DFT results

| compound | functional | remark | ε_∞ |
|---|---|---|---|
| amorphous InGaZnO4 of low density (4.75 g/cm³) | DD-PBE0 | a learned potential made the glass | 2.97 |